According to rVV10, TiBr2 (R3m) (on the lattice of TiCl2) (remark: without LO-TO splitting) has a maximum zone-center phonon frequency (no LO-TO splitting) of 349 1/cm.
According to WC, Y3PtZn2 (P-3m1) has an electronic DOS in a window of about ±0.2 eV centered on the Fermi energy of 0.595 states/eV per atom.
According to optB86b-vdW, SnMg₄S₄Te (R3m, rhombohedral) has a hole effective mass (harmonic mean over directions) of 0.414 m_e.
According to HISS+SOC, TiCu₂STe₂ (C2/m, monoclinic) (fixed Cu₂ZrSTe₂ cell) has a calculated lowest direct band-gap energy E_dir of 1.038 eV.
According to DFT (PBEsol), cooperite (platinum monosulfide) (shear strain of +2.25% between the [001] and [100] directions) has a calculated band gap Eg of 0.5 eV. In experiments on unstrained PtS (tetragonal, B17, P42/mmc), the optical gap is 0.8 eV (polycrystal).
According to DFT (r2SCAN), Hf₂CaSrN₄ (P4mm, tetragonal) has a lowest optical phonon frequency at Γ (imaginary shown as negative) of -60.39 1/cm, a direction-averaged optical dielectric constant of 6.003, a n_avg (long-wavelength limit, mean over directions) of 2.450 and an optical anisotropy Δn (ne − no) of 0.035.
According to DFT (PBEsol), MoP2 (Cmc21) (+2% biaxial strain in the (100) plane) has an average volume per atom of 15 Å³ per atom.
According to r²SCAN+D4, Li2AgAsS4 (I-42m) has a static relative permittivity of 8.
According to SevenNet-l3i5 (machine-learned potential), ZnCuAuBa (R3m, rhombohedral) has a lowest optical phonon frequency at Γ (imaginary shown as negative) of 49.32 1/cm.
At the optB88-vdW level, TiHf₂S₃Se₂Te (Cm, monoclinic) shows an average volume per atom of 24 Å³ per atom.
According to DFT (PBEsol), WInAlO₆ (P312, trigonal) (-1% (101̄0) biaxial strain) has an average volume per atom of 10 Å³ per atom.
According to HSE06+BSE, low-cristobalite aluminium phosphate has a binding energy of the lowest zero-momentum exciton of 1.402 eV and a n at 589 nm including e–h interaction of 1.506. Experimentally, AlPO4 (berlinite, hexagonal, P3121) has a refractive index of 1.529 (at 589 nm).
According to SCAN+rVV10, In₃AgLa₂ (P3m1, trigonal) has an average volume per atom of 27 Å³ per atom.
At the DFT (r2SCAN) level, B2 RhMn (+2.4% (110) biaxial strain) shows a magnetic moment of 2.1 μ_B/atom.
At the DFT (PBEsol) level, Zn₃MgS₃Te (Amm2, orthorhombic) (remark: doubtful) shows a static relative permittivity of 9.
At the PET-OMAD-S (machine-learned potential) level, Sn₄CuPd₂ (R3̄m, rhombohedral) shows a lowest optical phonon frequency at Γ (imaginary shown as negative) of 58.00 1/cm.
According to hybrid DFT (HSE06), La3Cd (Pm-3m) has a calculated band gap Eg of 0.0 eV.
According to DFT (r2SCAN), V₂ZrScP₂ (I4mm, tetragonal) has a lowest optical phonon frequency at Γ (imaginary shown as negative) of 174.1 1/cm.
According to r²SCAN+D3(BJ), PbBrI (R3̄m, rhombohedral) (+1% (0001) biaxial strain) has an energy difference ΔE with respect to the unstrained lattice of 0.667 meV per atom and a mean in-plane stress (negative in compression) of 0.269 GPa.
According to DFT (PBEsol), NaBrF₂ (P6₃/mmc, hexagonal) (uniaxial strain ε = -0.5% along [0001]) has an energy difference ΔE with respect to the unstrained lattice of 0.077 meV per atom and a σ (uniaxial, tension positive) of -0.265 GPa.
At the DFT-LDA level, RuTa₂ (I4/mmm, tetragonal) shows a formation energy from the elements of -0.3 eV atom⁻¹.
According to PET-OMAD-S+D3(BJ) (machine-learned potential), Al₃In₃Sb₂As₄ (P3m1, trigonal) (under an applied pressure of 3 GPa) (remark: without LO-TO splitting) has a maximum zone-center phonon frequency (no LO-TO splitting) of 385 1/cm.
According to DFT (r2SCAN), CuScS2 (I-42d) (+2.25% shear strain between [001] and [110]) has a lowest optical phonon frequency at Γ (imaginary shown as negative) of 65.56 1/cm, a direction-averaged optical dielectric constant of 7.558 and a n_avg (long-wavelength limit, mean over directions) of 2.749.
According to DFT (r2SCAN), Ti6GaSi (P-6m2) has a calculated band gap Eg of 0.0 eV.